CaCeAs<sub>2</sub> [R-3m] was studied in r2SCAN+rVV10 shifted to the HSE06 gap, where its refractive index at long wavelengths equals 3.51, its electronic permittivity equals 12.3, its refractive index at 589 nm equals 4.75, its birefringence at long wavelengths equals 0.323, its birefringence at 589 nm equals 0.474 and its onset of direct absorption at 1 per μm equals 1.61 eV.

K<sub>6</sub>Pb<sub>2</sub>O<sub>5</sub> [P-1] was studied in r2SCAN shifted to the HSE06 gap, where its refractive index at long wavelengths equals 1.89, its electronic permittivity equals 3.57, its refractive index at 589 nm equals 1.99, its birefringence at long wavelengths equals 0.055, its birefringence at 589 nm equals 0.069 and its Abbe number equals 10.

Within r2SCAN shifted to the HSE06 gap, Rb<sub>3</sub>Pm<sub>2</sub>SmO<sub>6</sub> [C2/m] is found to have a refractive index at long wavelengths of 1.85, an electronic permittivity of 3.43, a refractive index at 589 nm of 1.88, a birefringence at long wavelengths of 0.077, a birefringence at 589 nm of 0.084 and a Abbe number of 37.

NaFeTiS<sub>3</sub> [P2<sub>1</sub>/m] was studied in r2SCAN shifted to the HSE06 gap, where its refractive index at long wavelengths equals 3.03, its electronic permittivity equals 9.19, its refractive index at 589 nm equals 3.51, its birefringence at long wavelengths equals 0.839, its birefringence at 589 nm equals 1.515 and its onset of direct absorption at 1 per μm equals 1.06 eV.

Within r2SCAN+rVV10 shifted to the HSE06 gap, Na<sub>5</sub>OI<sub>2</sub>Br [Immm] is found to have a refractive index at long wavelengths of 1.76, an electronic permittivity of 3.08, a refractive index at 589 nm of 1.80, a birefringence at long wavelengths of 0.014, a birefringence at 589 nm of 0.015 and a Abbe number of 25.

Within r2SCAN+rVV10 shifted to the HSE06 gap, ReF7 [P-1] is found to have a refractive index at long wavelengths of 1.76, an electronic permittivity of 3.11, a refractive index at 589 nm of 1.80, a birefringence at long wavelengths of 0.043, a birefringence at 589 nm of 0.048 and a Abbe number of 28.

Tl<sub>4</sub>Y<sub>3</sub>BiS<sub>8</sub> [R-3m] was studied in r2SCAN shifted to the HSE06 gap with spin–orbit coupling, where its refractive index at long wavelengths equals 2.89, its electronic permittivity equals 8.36, its refractive index at 589 nm equals 3.36, its birefringence at long wavelengths equals 0.088, its birefringence at 589 nm equals 0.152 and its onset of direct absorption at 1 per μm equals 1.65 eV.

Within r2SCAN+rVV10 shifted to the HSE06 gap, SrYAuTe3 [Pnma] is found to have a refractive index at long wavelengths of 2.99, an electronic permittivity of 8.95, a refractive index at 589 nm of 3.53, a birefringence at long wavelengths of 0.034, a birefringence at 589 nm of 0.191 and an onset of direct absorption at 1 per μm of 1.40 eV.

Within r2SCAN+rVV10 shifted to the HSE06 gap, C<sub>18</sub>H<sub>16</sub>O<sub>6</sub> [P-1] is found to have a refractive index at long wavelengths of 1.89, an electronic permittivity of 3.57, a refractive index at 589 nm of 2.04, a birefringence at long wavelengths of 0.600, a birefringence at 589 nm of 0.767 and an onset of direct absorption at 1 per μm of 2.96 eV.

Within r2SCAN+U+rVV10 shifted to the HSE06 gap, Cr(NH<sub>3</sub>)<sub>4</sub>ICl<sub>2</sub> [C2/m] is found to have a refractive index at long wavelengths of 1.74, an electronic permittivity of 3.04, a refractive index at 589 nm of 1.78, a birefringence at long wavelengths of 0.092, a birefringence at 589 nm of 0.106 and a Abbe number of 29.

CsAsS<sub>2</sub> [C2/c] was studied in r2SCAN+rVV10 shifted to the HSE06 gap, where its refractive index at long wavelengths equals 2.27, its electronic permittivity equals 5.16, its refractive index at 589 nm equals 2.48, its birefringence at long wavelengths equals 0.746, its birefringence at 589 nm equals 1.062 and its onset of direct absorption at 1 per μm equals 2.78 eV.

Within r2SCAN+U+rVV10 shifted to the HSE06 gap, CrTiBr6 [C2/c] is found to have a refractive index at long wavelengths of 2.13, an electronic permittivity of 4.52, a refractive index at 589 nm of 2.30, a birefringence at long wavelengths of 0.089, a birefringence at 589 nm of 0.149 and an onset of direct absorption at 1 per μm of 2.22 eV.

C<sub>14</sub>H<sub>8</sub>N<sub>4</sub>S<sub>2</sub> [P2<sub>1</sub>/c] was studied in r2SCAN+rVV10 shifted to the HSE06 gap, where its refractive index at long wavelengths equals 2.15, its electronic permittivity equals 4.63, its refractive index at 589 nm equals 2.60, its birefringence at long wavelengths equals 1.022, its birefringence at 589 nm equals 1.864 and its onset of direct absorption at 1 per μm equals 2.31 eV.

K3OsH7 [Fmm2] was studied in r2SCAN shifted to the HSE06 gap, where its refractive index at long wavelengths equals 1.79, its electronic permittivity equals 3.19, its refractive index at 589 nm equals 1.82, its birefringence at long wavelengths equals 0.025, its birefringence at 589 nm equals 0.034 and its Abbe number equals 30.

NaMgGa(SO<sub>4</sub>)<sub>3</sub> [R3c] was studied in r2SCAN shifted to the HSE06 gap, where its refractive index at long wavelengths equals 1.57, its electronic permittivity equals 2.45, its refractive index at 589 nm equals 1.58, its birefringence at long wavelengths equals 0.011, its birefringence at 589 nm equals 0.010 and its Abbe number equals 79.

Within r2SCAN shifted to the HSE06 gap, SrCu(SeO3)2 [C2/c] is found to have a refractive index at long wavelengths of 1.80, an electronic permittivity of 3.24, a refractive index at 589 nm of 1.83, a birefringence at long wavelengths of 0.183, a birefringence at 589 nm of 0.205 and a Abbe number of 36.